Within r2SCAN+rVV10 shifted to the HSE06 gap, LiMnP$_{2}$S$_{6}$ (C2/c) is found to have a long-wavelength limit of the optical refractive index n$_{∞}$ of 2.52, a clamped-ion dielectric permittivity ε(∞) of 6.33, a real part of the complex refractive index at 589 nm of 2.93, a long-wavelength birefringence of 0.396, an optical anisotropy Δn (589 nm) of 1.011 and an optical absorption edge at 1 μm⁻¹ (direct transitions only) of 1.23 eV.
Ba$_{2}$Cm(BO$_{3}$)$_{2}$Cl (P2$_{1}$/m) was studied in r2SCAN shifted to the HSE06 gap, where its long-wavelength limit of the optical refractive index n$_{∞}$ equals 1.76, its clamped-ion dielectric permittivity ε(∞) equals 3.08, its real part of the complex refractive index at 589 nm equals 1.78, its long-wavelength birefringence equals 0.062, its optical anisotropy Δn (589 nm) equals 0.065 and its Abbe number equals 54.
PbAl$_{2}$I$_{2}$Br$_{6}$ (C2/m) was studied in r2SCAN shifted to the HSE06 gap + spin-orbit coupling, where its long-wavelength limit of the optical refractive index n$_{∞}$ equals 1.94, its clamped-ion dielectric permittivity ε(∞) equals 3.78, its real part of the complex refractive index at 589 nm equals 2.02, its long-wavelength birefringence equals 0.145, its optical anisotropy Δn (589 nm) equals 0.179 and its Abbe number equals 16.
CsPuH$_{2}$F$_{6}$ (C2/c) was studied in r2SCAN shifted to the HSE06 gap, where its long-wavelength limit of the optical refractive index n$_{∞}$ equals 1.46, its clamped-ion dielectric permittivity ε(∞) equals 2.14, its real part of the complex refractive index at 589 nm equals 1.47, its long-wavelength birefringence equals 0.045, its optical anisotropy Δn (589 nm) equals 0.046 and its Abbe number equals 80.
Within r2SCAN shifted to the HSE06 gap, LaNbO$_{4}$ (Cmc2$_{1}$) is found to have a long-wavelength limit of the optical refractive index n$_{∞}$ of 2.17, a clamped-ion dielectric permittivity ε(∞) of 4.69, a real part of the complex refractive index at 589 nm of 2.23, a long-wavelength birefringence of 0.035, an optical anisotropy Δn (589 nm) of 0.045 and an Abbe number of 28. In experiments on LaNbO4 (C2/c), the refractive index is 2.087 (at 589 nm, least principal value).
K$_{3}$Ti$_{2}$NbO$_{8}$ (P$\bar{3}$m1) was studied in r2SCAN shifted to the HSE06 gap, where its long-wavelength limit of the optical refractive index n$_{∞}$ equals 1.92, its clamped-ion dielectric permittivity ε(∞) equals 3.67, its real part of the complex refractive index at 589 nm equals 1.97, its long-wavelength birefringence equals 0.114, its optical anisotropy Δn (589 nm) equals 0.122 and its Abbe number equals 24.
Na2P2S6 (P21/m) was studied in r2SCAN shifted to the HSE06 gap, where its long-wavelength limit of the optical refractive index n$_{∞}$ equals 2.09, its clamped-ion dielectric permittivity ε(∞) equals 4.36, its real part of the complex refractive index at 589 nm equals 2.18, its long-wavelength birefringence equals 0.217, its optical anisotropy Δn (589 nm) equals 0.254 and its Abbe number equals 16.
In3UI2Cl6 (C2/m) was studied in r2SCAN+U shifted to the HSE06 gap, where its long-wavelength limit of the optical refractive index n$_{∞}$ equals 2.36, its clamped-ion dielectric permittivity ε(∞) equals 5.59, its real part of the complex refractive index at 589 nm equals 2.59, its long-wavelength birefringence equals 0.481, its optical anisotropy Δn (589 nm) equals 1.099 and its optical absorption edge at 1 μm⁻¹ (direct transitions only) equals 0.63 eV.